DFT results

1. Ir-Rh-Pt compound IrRhPt₆ [P-6m2], neutral vacancy on the Pt sublattice (site 1 of 2), pure-element reservoirs, 24-atom supercell: DFT-r2SCAN (remark: doubtful: the cells may differ in a second way, such as a distortion that only some of them made, so their differences needn't come from the stated change) energy of formation 0.42 eV
2. AgGaSn2O6 [R3], neutral Sn interstitial, 40-atom cell, from the pure elements: DFT-r2SCAN (remark: doubtful: it includes the strain energy of another functional's geometry) energy of formation 3.20 eV
3. Ge3Si3N8 [Pm], neutral Ge-on-Si antisite (site 1 of 3), 28-atom cell, from the pure elements: PET-OMat-S+D3(BJ) (machine-learned potential) energy of formation 2.42 eV
4. CdZn₂S₂Se [Imm2], neutral Zn-on-Cd antisite defect, pure-element reservoirs, 30-atom supercell: PBE+D3 (remark: doubtful: it includes the strain energy of another functional's geometry) energy of formation -0.34 eV
5. ordered W₀.₂₅Mo₀.₇₅S₂ [Pmm2], neutral vacancy on the Mo sublattice (site 3 of 3), pure-element reservoirs, 24-atom supercell: DFT (LDA) (remark: doubtful: it includes the strain energy of another functional's geometry) energy of formation 7.10 eV
6. Nb₂CAs MAX phase, neutral vacancy on the As sublattice, pure-element reservoirs, 32-atom supercell: vdW-DF-cx (remark: doubtful: it includes the strain energy of another functional's geometry) energy of formation 2.75 eV
7. ordered Cd₀.₇₅Hg₀.₂₅S₀.₇₅Se₀.₂₅ [P3m1], neutral vacancy on the Cd sublattice (site 1 of 3), pure-element reservoirs, 32-atom supercell: DFT-PBEsol (remark: doubtful) energy of formation 3.69 eV
8. platinum telluride (PtTe) [R-3m], neutral vacancy on the Te sublattice, 28-atom supercell, Te-rich conditions: DFT-PBEsol energy of formation 2.38 eV
9. hafnium tin oxide (HfSn₃O₈) [Pmmm], neutral vacancy on the O sublattice (site 1 of 4), pure-element reservoirs, 24-atom supercell: DFT-r2SCAN energy of formation 4.71 eV
10. ordered Hf₀.₅Zr₀.₅O₂ [P-4m2], neutral vacancy on the O sublattice (site 2 of 2), referenced to the elemental phases, 24 atoms per supercell, biaxial ε_∥ = -0.75% in (001): SevenNet-0 (machine-learned potential) energy of formation 6.23 eV
11. Ir-Pt compound IrPt₇ [Cmmm], neutral vacancy on the Pt sublattice (site 2 of 3), 32-atom supercell, Pt-rich conditions: PET-OMat-S (machine-learned potential) energy of formation 0.73 eV
12. SnSi₅C₆ [P3m1], neutral Sn-on-Si antisite defect (site 1 of 5), pure-element reservoirs, 48-atom supercell: DFT-PBEsol energy of formation 2.59 eV
13. ordered Mg₀.₂₅Zn₀.₇₅F₂ [Immm], neutral vacancy on the F sublattice (site 1 of 3), pure-element reservoirs, 36-atom supercell: r2SCAN+D4 (remark: doubtful: it includes the strain energy of another functional's geometry) energy of formation 6.21 eV
14. strontium cobalt arsenide (SrCo₂As₂) [I4/mmm], neutral vacancy on the As sublattice, pure-element reservoirs, 25-atom supercell: MACE-MPA-0 (machine-learned potential) energy of formation 2.87 eV
15. lithium titanium oxide (LiTiO₂) [I4₁/amd], neutral C in an interstitial position, pure-element reservoirs, 32-atom supercell: DFT-PBE energy of formation 4.93 eV
16. W4S5Se3 [P3m1], neutral Se vacancy (site 3 of 3), 36-atom cell, from the pure elements: optB88-vdW (remark: doubtful: it includes the strain energy of another functional's geometry) energy of formation 2.18 eV
17. Ge3Si5 [Cm], neutral Ge-on-Si antisite (site 1 of 5), 32-atom cell, Si-rich: PET-OMAD-S (machine-learned potential) energy of formation -0.01 eV
18. HfZnO3 [R32], neutral O interstitial, 40-atom cell, from the pure elements: DFT (LDA) (remark: doubtful: it includes the strain energy of another functional's geometry) energy of formation 0.29 eV
19. Nb-W compound Nb₂W₃ [Fmmm], neutral vacancy on the W sublattice (8-fold site), 35-atom supercell, Nb-rich conditions: r2SCAN+D3(BJ)-ATM (remark: doubtful: it includes the strain energy of another functional's geometry) energy of formation 4.34 eV
20. ordered W₀.₅Mo₀.₅Se₂ [P-6m2], neutral W-on-Mo antisite defect, pure-element reservoirs, 24-atom supercell: rev-vdW-DF2 (remark: doubtful: it includes the strain energy of another functional's geometry) energy of formation 0.38 eV
21. ordered MoS₀.₇₅SeTe₀.₂₅ [Pm], neutral vacancy on the Mo sublattice (next to 3 S, 2 Se and 1 Te), pure-element reservoirs, 24-atom supercell: PBE+D3(BJ) energy of formation 4.71 eV
22. germanium carbide [Imm2], neutral vacancy on the C sublattice (site 1 of 3), 30-atom supercell, Ge-rich conditions: DFT-r2SCAN energy of formation 0.82 eV
23. titanium monoselenide [Pnma], neutral Se self-interstitial, 32-atom supercell, Ti-rich conditions: DFT-PBE energy of formation 6.04 eV
24. CsCl-type AgY, neutral vacancy on the Ag sublattice, 32-atom supercell, Y-rich conditions: DFT-r2SCAN energy of formation 0.73 eV